First-principles data

r2SCAN predicts that tetragonal Sc$_2$MnRu$_5$Si$_2$ in P4/mbm, No. 127 has a volume of 14.8 Å³ per atom.